DFT results

Calculations on Pt9GaSn2 (P-3m1) with PET-OMat-S (machine-learned potential) yield an isotropic aggregate VS of 1.785 km s⁻¹ and a Debye temperature ΘD from the average sound velocity of 236.5 K.

With PBEsol+D3(BJ), we obtain for Ga2AlAs3(100) (Imm2) (10.2-Å-thick slab) an electron affinity (EA) of 4.3 eV.

With GGA-PBEsol, we obtain for CaMnSi(100) (P4/nmm) (7.8-Å-thick slab) a specific surface energy of 1.3 J/m2.

Calculations on In2AlP2As (P3m1) with LDA yield a calculated largest Eg near the Fermi energy of 0.327 eV and a calculated occupied-unoccupied gap of 0.327 eV.

With LDA, we obtain for TaW2Mo2(100) (C2/m) (19.4-Å-thick slab) (remark: doubtful: it includes the strain energy of another functional's geometry) a specific surface energy of 4.0 J/m2.

Calculations on B_C (site 6 of 8) in HfSiC2 (P1) (1 of 16 replaced) with GGA-PBEsol yield a substitution energy E_sub of 1.2 eV.

Calculations on the (11-20) surface of AuAgIn (R3m) (6.2 Å film) with BLYP yield a WF of 4.1 eV.

Calculations on Y2Hf2O7(010) (C2/m) (4.7-Å-thick slab) with r²SCAN yield a calculated lowest direct band-gap energy E_dir of 3.757 eV.

With r²SCAN, we obtain for ordered InP0.25As0.75 (Pm) an isotropic aggregate VS of 2.360 km s⁻¹ and a Debye temperature ΘD from the average sound velocity of 258.7 K.

Calculations on TiNbN2 (P4/mmm) with GGA-PBEsol yield a density of states within about 0.4 eV of the Fermi energy of 0.459 states/eV per atom.

Calculations on MnNi2Al(110) (Fm-3m) (4.0-Å-thick slab) with PET-OMat-S (machine-learned potential) yield a specific surface energy of 1.8 J/m2.

Calculations on MgPbSSe (R3m) with GGA-PBEsol yield a ΔEf of -0.9 eV/atom.

With HSE06@PBE, we obtain for HfSnO4 (P2/c) a calculated lowest direct band-gap energy E_dir of 4.926 eV.

With LDA, we obtain for an ultrathin sheet of ordered W0.5Mo0.5Se2 (C2/m) (1L) an E_vac − E_VBM of 5.7 eV.

Calculations on Al substituting for Si (site 1 of 3) in SnSi3Ge4 (R3m) (1 in 12) with GGA-PBE yield a substitution energy E_sub of -0.1 eV.

With HSE06, we obtain for Ga_Ge in SrTiGeO5 (P21/c) (1 of 4 replaced) a calculated largest Eg near the Fermi energy of 3.445 eV, a calculated occupied-unoccupied gap of 0.533 eV, a net magnetic moment of the simulation cell (spin only) of 1 μ_B and a maximum atom-resolved spin moment of 0.560 μ_B.

With GGA-PBE, we obtain for a film, in (100) orientation, of ordered Ga0.8Al0.2P (t_film ≈ 9 Å, surface ∥ parent {310}_cubic) a calculated energy band gap of 1.2 eV.

Calculations on YScO3(11-20) (R3c) (8.3-Å-thick slab) with GGA-PBEsol yield a mean nearest-neighbor separation of 2.077 Å, a film thickness measured between the outermost atomic centers of 7.077 Å and a shortest nearest-neighbor distance of 1.991 Å.

Calculations on InAlO3 (R32) with GGA-PBE yield a lattice parameter a of 5.240 Å, a length of lattice vector c of 13.76 Å, a density ρ of 5.777 g/cm³, a mean nearest-neighbor separation of 1.991 Å and an average distance from In to its 6 nearest neighbors of 2.205 Å.

With LDA, we obtain for V_Cu× (8-fold site) in CaCu5-type YCu5 (36 atoms per supercell) a density of states within about 0.4 eV of the Fermi energy of 0.509 states/eV per atom.

Calculations on the (111) surface of vacancy-ordered double perovskite Rb2SnBr6 (Fm-3m) (6.1 Å film) with rSCAN (remark: doubtful: it includes the strain energy of another functional's geometry) yield a specific surface energy of 0.1 J/m2.

With PBE0@PBE, we obtain for the (010) surface of InI (Cmcm) (18.7 Å film) an electron affinity (EA) of 2.8 eV.

With PET-MAD-S 1.6 (machine-learned potential), we obtain for the (110) surface of B2 RhAl (Pm-3m) (6.4 Å film) a specific surface energy of 2.1 J/m2.

With optB88-vdW, we obtain for a sheet of 1T-TiSe2 (P-3m1) (1 layer) an energy of cleavage of 0.4 J/m2.